HSE06 at r²SCAN's lattice run on 4H-SiC (P63mc), Be on C's site, 4H polytype, charge -1, C1 but nearly C3v symmetry finished: mean distance from Be to 4 Si neighbours (for the defect's Be) = 1.993 Å